DFT results

FePd2Pt2 in I4/mmm by r²SCAN (remark: the magnetic order is undecided) => largest atomic moment 3.36 μB, magnetisation 0.00 T, size of the spin polarisation at Fermi level 0.00 %, lead of parallel spins over the best other order -1 meV per magnetic atom